Calculated properties

Task: estimate the r2SCAN+rVV10 result for InSbSe3 (103) (Pnma) (outermost layer a half layer of Se, subsurface Se, In, Sb, Se, Sb, InSe, a half layer of Se and Se, from the bulk band edges).
Answer: E_vac − E_CBM 4.67 eV

Q: What does DFT-r2SCAN give for BaNi2Ga (10-14) (R-3m) (outermost layer Ni, subsurface BaGa)?
A: The surface energy is 0.95 J/m2.

Task: estimate the r2SCAN with HSE06 band edges result for the V_Ba defect in BaCa2MgSi2O8 (P-3) (remark: further charges may be stable).
Answer: unpaired electron number in the q = +2 state 0.00, unpaired electron number in the q = -1 state 1 and unpaired electron number in the q = -2 state 0.00

Q: What does r2SCAN+rVV10 give for Na3Tm2InSe6 (C2/m)?
A: The ΔE_f is -1.65 eV per atom.

Q: What does DFT-r2SCAN give for the (102) surface of FeB-type YCu (Pnma) (ending in 2 Cu over Y)?
A: The surface energy is 1.20 J/m2.

Q: What does DFT-r2SCAN give for CaSiO3-walstromite (011) (outermost layer O, subsurface CaO2)?
A: The surface energy is 0.81 J/m2.

Q: What does DFT-HSE06 give for orthorhombic YFeO3 (001) (outermost layer O, subsurface 2 O and Y, from the bulk band edges)?
A: The E_vac − E_VBM is 6.07 eV.

Task: estimate the r2SCAN+rVV10 result for GaSBr (Pca21).
Answer: Ga–Br nearest-neighbor distance 2.28 Å and Ga–S nearest-neighbor distance 2.30 Å

Q: What does DFT-r2SCAN give for ordered Hf0.25Zr0.75O2 (P1)?
A: The calculated electronic band gap is 4.43 eV.

Q: What does DFT-r2SCAN give for Y2CoRu3 (0001) (R-3m) (outermost layer Y, subsurface 3 Ru)?
A: The work function φ is 2.01 eV.

Task: estimate the DFT-r2SCAN result for Gd2CuO4 (111) (Cmce) (outermost layer a half layer of O, subsurface 2 Gd).
Answer: local moment on the copper atoms nearest the surface 0.48 μB

Q: What does r2SCAN+rVV10 give for a disordered solid solution of BaAgBi1−xPx (x = 0.767) (P63/mmc)?
A: The energy of mixing is 22.4 meV/atom, the alloy interaction parameter is 0.375 eV per shared site, the density is 6.43 g/cc and the (V − V_Vegard)/V_Vegard is 0.4 %.

Task: estimate the DFT-HSE06 result for interstitial Co in ZrO2 (P42/nmc) (remark: further charges may be stable).
Answer: donor ionization energy (+1/0) 0.42 eV, acceptor ionization energy (0/−1) 5.66 eV and (0/−1) level's depth below the conduction band minimum 0.07 eV

Task: estimate the DFT-r2SCAN result for Ca3Ni4Ga4 (110) (I-43m) (outermost layer Ga, subsurface 2 Ca).
Answer: work function φ 3.77 eV

Task: estimate the DFT-r2SCAN result for PmTh2Pd (Cmcm).
Answer: ΔE_f -0.40 eV per atom

Q: What does DFT-HSE06 give for interstitial La in KLaS2 (R-3m)?
A: The acceptor ionization energy (0/−1) is 3.38 eV and the (0/−1) level's depth below the conduction band minimum is 0.11 eV.

Task: estimate the r2SCAN with HSE06 band edges result for Mg on Al's site in Ca3AlN3 (P21/c) (in the growth that favours it most).
Answer: E_f(q = +2, E_F = E_VBM) 0.74 eV, E_f(q = 0, E_F = E_VBM) 1.58 eV and E_f(q = -1, E_F = E_VBM) 2.30 eV

Q: What does r2SCAN+rVV10 give for PaICl (C2/m)?
A: The calculated monolayer bandgap E_g is 0.25 eV, the calculated monolayer direct band gap is 0.29 eV and the calculated monolayer band gap with spin-orbit coupling is 0.18 eV.

Task: estimate the r2SCAN with HSE06 band edges result for O vacancy in Y6SeO12 (R-3) (site 18f at 0.04 0.18 0.89) (remark: further charges may be stable).
Answer: 300 K emission peak width (FWHM) for capture of a CBM electron by the +1 charge state 0.69 eV

Task: estimate the DFT-r2SCAN result for V6Ni16Si7 (110) (Fm-3m) (outermost layer 2 Ni, subsurface 2 V, 2 Ni and 4 Si).
Answer: work function φ 4.62 eV

Q: What does r2SCAN with HSE06 band edges give for the O_As defect in BeSiAsP (Cc) (in the growth limit that most favours this defect)?
A: The E_f(q = +1, E_F = E_VBM) is 2.39 eV, the E_f(q = 0, E_F = E_VBM) is 3.57 eV and the E_f(q = -1, E_F = E_VBM) is 4.85 eV.

Q: What does r2SCAN+U+rVV10 give for SrNi2Te3O8Cl2 (P21/c)?
A: The E_exfol is 19.6 meV/Å^2, the E_exfoliation is 36 meV/atom and the monolayer E_vac − E_VBM is 6.90 eV.

Task: estimate the DFT-r2SCAN result for Zn4B6O13 (110) (I-43m) (outermost layer a half layer of B, subsurface 2 O).
Answer: out-of-plane displacement of outer boron atoms (positive away from the slab centre) -0.43 Å

Q: What does DFT-HSE06 give for a disordered solid solution of SrWxMo1−xO4 (x = 0.5) (I41/a)?
A: The energy of the lowest conduction band near the k-point (0.36, 0.54, 0) above the valence-band top is 5.61 eV.